{"formula": "ordered YSc0.5In0.5N2", "sg": "No. 8", "case": "substitutional Ba impurity at the Y site (site 2 of 2), dopant: Ba, 25%", "xc": "DFT-PBE", "calculated widest gap near the Fermi level [eV]": 0.947, "calculated gap between filled and empty levels [eV]": 0.000}
{"formula": "ordered In0.75Ga0.25Se0.75S0.25", "sg": "No. 156", "case": "substitutional Cd impurity at the In site (next to 1 In and 3 S), dopant: Cd, 8.33%", "xc": "PBE+D3(BJ)", "remark": "doubtful", "net spin moment of the cell [μB]": 0.214, "largest spin moment on one atom [μB]": 0.011}
{"formula": "wurtzite InSb", "sg": "P63mc", "case": "(10-10) surface, 16.2 Å film", "xc": "DFT-PBE", "mean distance to the nearest neighbour [Å]": 2.840, "distance between the film's outermost nuclei [Å]": 14.13, "shortest distance between two atoms [Å]": 2.781}
{"formula": "ThAu2Al2", "sg": "No. 129", "xc": "r2SCAN+D3(BJ)-ATM", "density of states within about 0.4 eV of the Fermi level [states/eV per atom]": 0.392}
{"formula": "RuNbO4", "sg": "No. 65", "case": "neutral vacant O site (next to 1 Nb and 2 Ru), 24-atom host supercell", "xc": "DFT-r2SCAN", "mean outward shift of the defect site's first shell of neighbours [Å]": -0.386, "largest shift of a host atom [Å]": 0.646}
{"formula": "hexagonal La2O3(0001) surface", "case": "film thickness 18.1 Å", "xc": "DFT (LDA)", "remark": "doubtful: it includes the strain energy of another functional's geometry", "surface energy [J/m2]": 0.94}
{"formula": "ordered Hf0.4Ti0.6N(001) surface", "sg": "No. 71", "case": "film thickness 22.9 Å", "xc": "DFT-PBE", "work function [eV]": 2.94}
{"formula": "MgZn3O4", "sg": "Amm2", "case": "neutral Mg vacancy, 32-atom cell", "xc": "DFT-PBE", "net spin moment of the cell [μB]": 1.999, "largest spin moment on one atom [μB]": 0.250}